{"compound": "Rh2Bi3", "space_group": "P63/mmc", "method": "r2SCAN", "volume-normalized absorption cross section of a small nanosphere in water (400–700 nm) [μm²/μm³]": 17, "volume-normalized absorption cross section of a small nanosphere in water (700–1350 nm) [μm²/μm³]": 3.8}
{"compound": "MnWNb2", "space_group": "P4/mmm", "method": "r2SCAN", "volume-normalized absorption cross section of a small nanosphere in water (400–700 nm) [μm²/μm³]": 11, "volume-normalized absorption cross section of a small nanosphere in water (700–1350 nm) [μm²/μm³]": 3.2}
{"compound": "Ga2Ag4Ca", "space_group": "P42/mnm", "method": "r2SCAN", "volume-normalized absorption cross section of a small nanosphere in water (400–700 nm) [μm²/μm³]": 22, "volume-normalized absorption cross section of a small nanosphere in water (700–1350 nm) [μm²/μm³]": 3.8}
{"compound": "ZnCu3Ba4", "space_group": "Pmm2", "method": "r2SCAN", "volume-normalized absorption cross section of a small nanosphere in water (400–700 nm) [μm²/μm³]": 38, "volume-normalized absorption cross section of a small nanosphere in water (700–1350 nm) [μm²/μm³]": 7.3}
{"compound": "V2Nb4Si5", "space_group": "Ibam", "method": "r2SCAN", "volume-normalized absorption cross section of a small nanosphere in water (400–700 nm) [μm²/μm³]": 12, "volume-normalized absorption cross section of a small nanosphere in water (700–1350 nm) [μm²/μm³]": 5.3}
{"compound": "AlCo2Pr2", "space_group": "Immm", "method": "r2SCAN", "volume-normalized absorption cross section of a small nanosphere in water (400–700 nm) [μm²/μm³]": 16, "volume-normalized absorption cross section of a small nanosphere in water (700–1350 nm) [μm²/μm³]": 4.5}
{"compound": "Pt3Al", "space_group": "I4/mcm", "method": "r2SCAN", "volume-normalized absorption cross section of a small nanosphere in water (400–700 nm) [μm²/μm³]": 10, "volume-normalized absorption cross section of a small nanosphere in water (700–1350 nm) [μm²/μm³]": 5.1}
{"compound": "SnInSr", "space_group": "P-6m2", "method": "r2SCAN", "volume-normalized absorption cross section of a small nanosphere in water (400–700 nm) [μm²/μm³]": 14, "volume-normalized absorption cross section of a small nanosphere in water (700–1350 nm) [μm²/μm³]": 11}
{"compound": "SnZnPd4Sc2", "space_group": "R-3m", "method": "r2SCAN", "volume-normalized absorption cross section of a small nanosphere in water (400–700 nm) [μm²/μm³]": 22, "volume-normalized absorption cross section of a small nanosphere in water (700–1350 nm) [μm²/μm³]": 5.5}
{"compound": "CuNi4Y2Sb3", "space_group": "P-4m2", "method": "r2SCAN", "volume-normalized absorption cross section of a small nanosphere in water (400–700 nm) [μm²/μm³]": 19, "volume-normalized absorption cross section of a small nanosphere in water (700–1350 nm) [μm²/μm³]": 7.5}
{"compound": "Sr2Ni3CuGe2", "space_group": "P3m1", "method": "r2SCAN", "volume-normalized absorption cross section of a small nanosphere in water (400–700 nm) [μm²/μm³]": 29, "volume-normalized absorption cross section of a small nanosphere in water (700–1350 nm) [μm²/μm³]": 6.2}
{"compound": "cubic PdSe2", "method": "r2SCAN", "volume-normalized absorption cross section of a small nanosphere in water (400–700 nm) [μm²/μm³]": 20, "volume-normalized absorption cross section of a small nanosphere in water (700–1350 nm) [μm²/μm³]": 9.6}